Task: estimate the r2SCAN+rVV10 result for the etch step *AsH2 + *AsH → *As + AsH3(g) (AsH3 forming from AsH2 and a neighbouring AsH; once the site has reacted with 3 HF) on bare GaAs(110) (1.35 nm² cell) (remark: the reference surface relaxed to a lower form; the saddle covers only a later part of the step).
Answer: As-H distance at the transition state (a bond that the reaction forms) 1.79 Å, arsenic–hydrogen separation in the transition state for the bond that breaks 1.88 Å, arsenic–gallium separation in the transition state for the bond that breaks 2.43 Å and TS imaginary frequency (lower bound) 859 cm⁻¹